| Crystal | Space group | Theory | Result |
|---|---|---|---|
| SrCd(OH)2Cl2 | P3m1 | r²SCAN+rVV10 | formation energy -1.83 eV/atom |
| Fe1 Mg14 O16 Zn1 | Pmmm | HSE06 hybrid DFT | calculated energy gap 3.55 eV |
| Co8 Mg3 Y1 | R3m | r2SCAN meta-GGA | N_4d(E_F) of Y in states/(eV·Y atom) 0.39; N_3d(E_F) of Co in states/(eV·Co atom) 0.94 |
| Ca1 Cu3 F12 Rb2 | C2/m | r2SCAN meta-GGA | saturation magnetization 0.067 T; spin polarization at the Fermi level 53 % |
| Pd3 S8 V2 | P-3m1 | r²SCAN+rVV10 | elastic constant C11 36.6 GPa; elastic constant C12 15.4 GPa; elastic constant C13 15.6 GPa; elastic constant C33 24.8 GPa; elastic constant C44 12.0 GPa; elastic constant C14 1.1 GPa |
| La3AgMn4O12 | P2 | r²SCAN+U | log-log slope of magnetic moment versus volume 0.48; bulk modulus B 184 GPa |
| TlCeW2O8 | C2/c | r²SCAN+U | thallium 6s occupation number per atom 1.9; mean energy of the filled thallium 6s states measured from the valence band edge -4.80 eV; thallium 6p occupation number per atom 0.4; mean energy of the filled thallium 6p states measured from the valence band edge -5.35 eV; cerium 5d occupation number per atom 1.1; mean energy of the filled cerium 5d states measured from the valence band edge -5.51 eV |
| YAuO3 | Pbcm | HSE06 hybrid DFT | calculated energy gap 3.77 eV |
| Fe2 O8 P2 Sr1 | P21/c | r²SCAN+U | density of states effective mass for electrons 18 mₑ; effective density of states in the conduction band at 300 K 1.9e+21 per cm³; separation between the lowest conduction band and the next one of the same spin 0.03 eV; m_h* (DOS) 23 mₑ; N_v at 300 K 2.8e+21 per cm³; VB1–VB2 splitting in the spin channel of the VBM 0.02 eV |
| B3 Ti1 V1 | Cmcm | r2SCAN meta-GGA | imaginary dielectric function ε_2 (interband only) at 3 eV 17; imaginary dielectric function ε_2 (interband only) at 5 eV 9.7 |
| Al3 C3 Sc2 Ta4 | C2/c | r2SCAN meta-GGA | carbon 2p occupation number per atom 3.3; mean energy of the filled carbon 2p states measured from the Fermi level -4.33 eV |
| Au1 Rh2 Zr2 | P4/mbm | r2SCAN meta-GGA | real part of the dielectric constant at a wavelength of 633 nm 2.0; imaginary permittivity ε″ at 633 nm 17 |